Calculated properties

Compound	Space group	System	Theory	Result
LiSr3Ru2O9	P-3	-	r2SCAN+SOC	density of states within about 0.4 eV of the Fermi level 0.571 states/eV per atom
PtPd6Ag	P4/mmm	neutral Pt on the Pd site (next to 2 Ag, 8 Pd and 2 Pt), 32-atom host supercell	MGGAC	density of states within about 0.4 eV of the Fermi level 1.380 states/eV per atom
TiNbGe	P4/nmm	Mn dopant on a Ti site, 1/8 substitution	r2SCAN+rVV10	density of states within about 0.4 eV of the Fermi level 0.631 states/eV per atom
La2Rh3PtP4	C222	Fe dopant on a Rh site (4-fold site), 1/9 substitution	DFT (PBEsol)	density of states within about 0.4 eV of the Fermi level 0.491 states/eV per atom; spin polarisation near the Fermi level -1.87 %; net spin moment of the cell 2.279 μB; largest spin moment on one atom 1.926 μB
Mo10Si5P	C2	neutral Mo vacancy defect (15-fold site), 32-atom host supercell	BEEF-vdW	density of states within about 0.4 eV of the Fermi level 0.660 states/eV per atom
Li2BaMg2Si2	R-3m	-	BLYP	density of states within about 0.4 eV of the Fermi level 0.148 states/eV per atom
IrPt2CuAl8	C222	-	DFT (PBEsol)	density of states within about 0.4 eV of the Fermi level 0.412 states/eV per atom
SrLaTi2O6	Pmn21	neutral Sr on the La site, 40-atom host supercell	vdW-DF	density of states within about 0.4 eV of the Fermi level 0.253 states/eV per atom
TiV2Ir	F-43m	neutral Ti-on-V antisite (next to 4 Ir and 4 V), 32-atom cell	r2SCAN+D3(BJ)	density of states within about 0.4 eV of the Fermi level 0.856 states/eV per atom
Ti2MoAlC2	P63mc	-	r2SCAN meta-GGA	density of states within about 0.4 eV of the Fermi level 0.339 states/eV per atom
PtNiCu3	C2	Pd dopant on a Ni site, 1/7 substitution	r2SCAN meta-GGA	density of states within about 0.4 eV of the Fermi level 0.825 states/eV per atom
Zr2NiSi2	C2/m	-	LDA (VWN)	density of states within about 0.4 eV of the Fermi level 0.555 states/eV per atom
Ba2SrPd4Sn3	P-4m2	neutral Pd on the Sn site (4-fold site), 30-atom host supercell	vdW-DF2	density of states within about 0.4 eV of the Fermi level 0.581 states/eV per atom
Sc3Zr	C2/m	Lu substituting for Sc (site 1 of 3), 1 in 24	DFT (PBEsol)	density of states within about 0.4 eV of the Fermi level 1.470 states/eV per atom
Fe2Pt5Ni3	P4/mmm	Cu dopant on a Ni site (site 1 of 2), Cu doping level: 16.7%	r2SCAN meta-GGA	density of states within about 0.4 eV of the Fermi level 0.860 states/eV per atom; spin polarisation near the Fermi level -58.61 %; net spin moment of the cell 20.9 μB; largest spin moment on one atom 3.311 μB
Pd6AuZn	P4/mmm	-	DFT-LDA	density of states within about 0.4 eV of the Fermi level 0.956 states/eV per atom
Pt2PdNi4	R3m	Al substituting for Ni (next to 9 Ni and 3 Pd), 6.25% Al	r2SCAN meta-GGA	density of states within about 0.4 eV of the Fermi level 0.810 states/eV per atom; spin polarisation near the Fermi level -54.72 %; net spin moment of the cell 14.31 μB; largest spin moment on one atom 1.062 μB
TiSnPt2Se8	P-1	Sb dopant on a Se site (site 4 of 4), 1/16 substitution	r2SCAN+rVV10	density of states within about 0.4 eV of the Fermi level 0.253 states/eV per atom
Be12Mo	I4/mmm	neutral Be vacancy defect (14-fold site), 52-atom host supercell	r2SCAN+SOC	density of states within about 0.4 eV of the Fermi level 0.170 states/eV per atom
CaPd4P2	P42/mnm	-	optB86b-vdW	density of states within about 0.4 eV of the Fermi level 0.521 states/eV per atom
Ti10Ga6N	P-31m	Al dopant on a Ga site, Al doping level: 16.7%	r2SCAN+SOC	density of states within about 0.4 eV of the Fermi level 0.859 states/eV per atom
Y2NiN2	I4/mmm	-	DFT-LDA	density of states within about 0.4 eV of the Fermi level 0.328 states/eV per atom
Sc6PAs5	C2/m	Te dopant on an As site (site 3 of 3), 1/20 substitution	r2SCAN+SOC	density of states within about 0.4 eV of the Fermi level 0.129 states/eV per atom
Th7Te12	P-6	-	r2SCAN meta-GGA	density of states within about 0.4 eV of the Fermi level 0.389 states/eV per atom
Sr2AuIn6	P-3	neutral In vacancy defect, 27-atom host supercell	DFT (PBEsol)	density of states within about 0.4 eV of the Fermi level 0.478 states/eV per atom
Cr2Ti2WC5	R-3m	-	r2SCAN meta-GGA	density of states within about 0.4 eV of the Fermi level 0.382 states/eV per atom; spin polarisation near the Fermi level 36.95 %; largest spin moment on one atom 1.986 μB
Pd13Te3	Fd-3m	Pb dopant on a Pd site (next to 10 Pd and 4 Te), 1/26 substitution	DFT-LDA	density of states within about 0.4 eV of the Fermi level 0.589 states/eV per atom
ScPd5Te	P4/mmm	-	r2SCAN+rVV10+SOC	density of states within about 0.4 eV of the Fermi level 0.357 states/eV per atom
VCu4Ru4	I4/mmm	-	HSE06 hybrid DFT	density of states within about 0.4 eV of the Fermi level 0.611 states/eV per atom
Hf3CSb	Cmcm	B substituting for C, 1 in 6	r2SCAN meta-GGA	density of states within about 0.4 eV of the Fermi level 0.399 states/eV per atom
InSn3Te4	P4/mmm	neutral In vacancy defect, 32-atom host supercell	DFT (PBEsol)	density of states within about 0.4 eV of the Fermi level 0.283 states/eV per atom
Zr2In9	P-3m1	-	HSE06 hybrid DFT	density of states within about 0.4 eV of the Fermi level 0.370 states/eV per atom